Within DD-PBE0 on HSE06 geometries, the titanium interstitial in 4H-SiC (space group P6_3mc, no. 186) (4H polytype, charge +3, spin 1/2, about Cs symmetry) is found to have a net spin magnetization summed over all C sites of 0.25 electrons, a net spin magnetization summed over all Si sites of 0.14 electrons and a net spin magnetization summed over all Ti sites of 0.61 electrons.